Calculated properties

Formula	Space group	experimental value	Functional	Remark	Result
tetragonal BiMnRb	P4/nmm, tetragonal	-	HSE06 hybrid DFT	-	calculated bandgap 1.08 eV
rhombohedral Tl8B2Se6BrCl	R3m, rhombohedral	-	r2SCAN meta-GGA	-	magnetic moment 0.00 Bohr magnetons per atom
hexagonal SnTiHf	P6_3/mmc, hexagonal	-	r²SCAN, from the Fermi surface	-	average Drude plasma frequency 1.20 eV
rhombohedral Sn17In2	R3, rhombohedral	-	r²SCAN+rVV10	-	magnetic moment 0.00 Bohr magnetons per atom
cubic AgMgP	F-43m, cubic	-	r2SCAN meta-GGA	-	D_calc 4.77 g cm⁻³; cohesive energy 3.06 eV atom⁻¹
hexagonal ThSi2	P6/mmm, hexagonal	-	phonons alone in PBEsol, at 300 K	-	300 K mean free path of conduction electrons 10.1 nm
tetragonal AuKTe2	P4/mbm, tetragonal	-	an optimally tuned hybrid (PBE-based, with a spin-orbit correction)	-	calculated direct–fundamental bandgap difference (optimally tuned hybrid functional) 0.38 eV
tetragonal Mg7SrP	I4mm, tetragonal	-	r2SCAN meta-GGA	-	D_calc 2.26 g cm⁻³; energy relative to competing phases 111 meV atom⁻¹; cohesive energy 2.14 eV atom⁻¹; D(EF) 0.32 per eV per atom
tetragonal BeSO4	I-4, tetragonal	density = 2.43 g/cm³	r²SCAN+rVV10	-	D_calc 2.58 g cm⁻³; energy relative to competing phases -174 meV atom⁻¹; cohesive energy 5.08 eV atom⁻¹
Na2Zn2AsP	P-6m2	-	HSE06 hybrid DFT	-	calculated bandgap 1.58 eV
orthorhombic PdAsS	Pnma, orthorhombic	-	r²SCAN, for the best-conducting or the mean polarisation	above a zero of ε1 at 1.70 eV that is too damped to count	lowest plasmon energy ħω_p (highest-conductivity or averaged polarization) 19.27 eV
Na4WMo3O14	C2/c	-	r²SCAN+rVV10	-	enthalpy of formation -2.26 eV atom⁻¹
rhombohedral Hf2GeWN6	R3, rhombohedral	-	r2SCAN meta-GGA	-	magnetic moment 0.00 Bohr magnetons per atom
hexagonal BiCuZr	P6_3/mmc, hexagonal	-	r²SCAN+rVV10	-	calculated bandgap 0.00 eV
TaO2F	Cc	TaO2F (Pm-3m): optical gap = 4.1 eV (powder, diffuse reflectance)	HSE06 hybrid DFT	-	calculated bandgap 4.32 eV
orthorhombic CuHo2Sb4	Pccm, orthorhombic	-	r²SCAN+rVV10	-	spin polarization of the current (negative for minority spin) 0.0 %; rms electron velocity at the Fermi level 8.17 10⁵ m/s; minimum plasma frequency over all directions 2.37 eV; ρ0λ 18.6 10⁻¹⁶ Ω m²; resistivity × electron MFP, best axis 13.1 10⁻¹⁶ Ω m²; resistivity–mean free path product along the least favorable axis 55.7 10⁻¹⁶ Ω m²